Calculated properties

Formula  Space group  Case  Method  Quadrupole coupling constant CQ(²⁷Al) [MHz]  Nuclear quadrupole coupling asymmetry η  Voronoi spin population of the atom [electrons]
α-alumina  R-3c, no. 167  nearest-neighbor La_Al–Hf_Al pair, charge 0, spin 1/2, about C3 symmetry, nucleus: Al with 6 O at 1.84 to 2.01 Å, 3.57 Å from the atom with the most spin, mean of 3 alike  HSE06  -3.94  0.68  0.001